{"formula": "TiTaC", "sg": "P3m1", "xc": "r²SCAN", "E_f [eV/atom]": -0.69}
{"formula": "BaPt(BO3)2", "sg": "R-3", "xc": "r²SCAN", "computed smallest direct band-gap energy Eg,dir [eV]": 2.79, "computed Eg (with SOC) [eV]": 2.55}
{"formula": "La2Pt4GaSn3", "sg": "P-4m2", "xc": "r²SCAN", "Sn 5p electron count per atom (filled states)": 2.7, "occupied Sn 5p band center relative to the Fermi level [eV]": -3.41}
{"formula": "NaZnCrCl6", "sg": "P-31c", "xc": "r2SCAN+U", "mean net atomic charge of Na from Bader analysis [e]": 0.90, "mean net atomic charge of Zn from Bader analysis [e]": 1.24, "mean net atomic charge of Cr from Bader analysis [e]": 1.68, "mean net atomic charge of Cl from Bader analysis [e]": -0.64}
{"formula": "MnGa2AlSe6", "sg": "C2/c", "xc": "r²SCAN", "minimum Ga–Se interatomic distance [angstrom]": 2.39, "minimum Al–Se interatomic distance [angstrom]": 2.53, "minimum Mn–Se interatomic distance [angstrom]": 2.56}
{"formula": "HfZn3", "sg": "Pm-3m", "xc": "r²SCAN", "bulk elastic modulus [GPa]": 113}
{"formula": "C6H10INO2", "sg": "P-1", "xc": "r2SCAN+rVV10", "elastic modulus c44 [GPa]": 10.5, "elastic modulus c55 [GPa]": 7.4, "elastic modulus c66 [GPa]": 6.2, "elastic modulus c14 [GPa]": 3.5, "elastic modulus c15 [GPa]": 1.2, "elastic modulus c16 [GPa]": 1.6}
{"formula": "K2NaPaO4", "sg": "P2/m", "xc": "r²SCAN", "electron DOS effective mass [m_e]": 7.2, "effective density of states in the conduction band at 300 K [cm⁻³]": 4.8e+20, "energy of the next conduction band above the lowest one [eV]": 0.37, "effective mass of a hole (m*h) [m_e]": 5.5, "m*_DOS,h [m_e]": 8.1, "valence band effective density of states Nv at 300 K [cm⁻³]": 5.8e+20}
{"formula": "TaMn4Ru", "sg": "F-43m", "xc": "r²SCAN", "net spin moment [μB/atom]": 0.18}
{"formula": "La2Al", "sg": "P-62m", "xc": "r²SCAN", "computed band gap Eg [eV]": 0.00}
{"formula": "AgGaCr2O8·2H2O", "sg": "P-1", "xc": "HSE", "computed smallest direct band-gap energy Eg,dir [eV]": 2.72, "computed Eg (with SOC) [eV]": 2.66}
{"formula": "C32H32N2O4S4", "sg": "P-1", "xc": "r2SCAN+rVV10", "ΔE(VB1–VB2) [eV]": 0.79}
{"formula": "Fr2RbAmF6", "sg": "R-3m", "xc": "HSE", "computed band gap Eg [eV]": 3.72}
{"formula": "Pd2CuAl3", "sg": "P4/mmm", "xc": "r²SCAN", "Pd 4d projected DOS at the Fermi level (states/eV per Pd atom)": 0.18, "Cu 3d projected DOS at the Fermi level (states/eV per Cu atom)": 0.062, "Al 3p projected DOS at the Fermi level (states/eV per Al atom)": 0.27}
{"formula": "Gd2Cr2C3", "sg": "C2/m", "xc": "r²SCAN", "mean atoms-in-molecules (AIM) basin volume for Gd [Å^3]": 16.8, "mean atoms-in-molecules (AIM) basin volume for Cr [Å^3]": 10.7, "mean atoms-in-molecules (AIM) basin volume for C [Å^3]": 13.8}
{"formula": "SrBrCl", "sg": "P2_1/m", "xc": "r2SCAN+rVV10", "minimum Sr–Cl interatomic distance [angstrom]": 2.89, "minimum Sr–Br interatomic distance [angstrom]": 3.12}